Simulation summary

At the Boltzmann equation in the hybrid HSE06 level, AlSbO4 in Cmmm (temperature: 300) shows a direction-averaged lattice thermal conductivity κ_lat at 300 K from the HSE06 phonon BTE of 43.35 W/(m·K), a HSE06 lattice thermal conductivity along the least conductive direction at 300 K of 26.2 W/(m·K), a max-to-min anisotropy ratio of the phonon thermal conductivity at 300 K from HSE06 BTE calculations of 2.23, a mode-averaged relative phonon linewidth ⟨Γ/ω⟩ (HSE06 + BTE, 300 K) of 0.79 % and a relative coherence contribution to the lattice thermal conductivity at 300 K (BTE, HSE06) of 0.61 %.

According to r2SCAN+U, NiPd4O5 in P42/m, No. 84 has a density of 7.70 g/cm^3 and an E_hull (compound itself excluded from the hull) of 30 meV/atom.

According to DFT-r2SCAN, Sc4GaS3 in I4/mmm, No. 139 has a density of 3.86 g/cm^3, an E_hull (compound itself excluded from the hull) of 21 meV/atom and a D(EF) of 0.25 per eV per atom.

According to r2SCAN+rVV10, the Cs2Rb2Te3S3(100) surface in P1, No. 1 has a surface energy σ of 0.3 J/m^2.